DFT results

LAK ΔSCF on r2SCAN geometries predicts that a Ta atom (bonded to 1 H at 1.88 Å, 1 O at 2.06 Å and 5 N at 2.11 to 2.40 Å; bonded to the added H; 0.4 Å outside the electrode's outer plane) at H on O's site (1.9 Å into the amorphous HfO2 from the electrode's outer plane) in a stack of amorphous HfO2 sandwiched between TaN(001) electrodes with 4.8 additional O atoms/nm² (remark: atoms' shifts narrowly missed their lab check; one small model of the interface; the stack has a lower, rebuilt form; includes a wider rearrangement of the stack; atoms move off their sites) has a core-level Ta 4f binding-energy shift (relative to the same atom without the defect) of -0.53 eV.